Ge2 Mg1 O6 Zn1 (space group R3) by SevenNet-l3i5 (machine-learned potential) => bulk modulus 161 GPa
Ge5HfN8 (space group F-43m) by SevenNet-0 (machine-learned potential) => bulk modulus 227 GPa
strontium cadmium iron oxide (Sr2CdFeO4) (space group I4/mmm) by PET-OMat-S (machine-learned potential) => bulk modulus 83 GPa
scandium indium gallium nitride (Sc4InGaN6) (space group Pm) by MACE-MPA-0 (machine-learned potential) => bulk modulus 185 GPa
L12 Pt3Ga by PET-MAD-S 1.6 (machine-learned potential) => bulk modulus 214 GPa
Pb7 Se6 Te1 (space group C2/m) by LDA => bulk modulus 57 GPa
Cd1 Mg4 S4 Te1 (space group R3m) by PBEsol+D3(BJ) => bulk modulus 54 GPa
Ge3 Si2 Sn1 (space group Cc) by PET-OMAD-S (machine-learned potential) => bulk modulus 66 GPa